First-principles data

At the DD-PBE0 on HSE06 geometries level, a complex of Hf-site W and Hf-site Sn (W_Hf–Sn_Hf) in monoclinic hafnia (No. 14) (charge +1, spin 1/2, about C1 symmetry, nucleus: W with 7 O at 1.93 to 2.21 Å, part of the defect and with the most spin) (remark: transition-metal guests' couplings missed their lab check; the orbital term is left out, and may be large; the isotropic part lacks core polarization) shows an axial hyperfine parameter b for ¹⁸³W (with A∥ = a + 2b) of 37.6 MHz.
According to r2SCAN on HSE06 geometries, Ga-site W (W_Ga) in cubic gallium(III) arsenide (charge 0, spin 1/2, about D2d symmetry, nucleus: W with 4 As at 2.45 Å, part of the defect and with the most spin) (remark: transition-metal guests' couplings missed their lab check; the ground state is unsure; the orbital term is left out, and may be large; the isotropic part lacks core polarization; in a test radical the isotropic part was over 25% off the all-electron value) has an axial hyperfine parameter b for ¹⁸³W (with A∥ = a + 2b) of 15.0 MHz.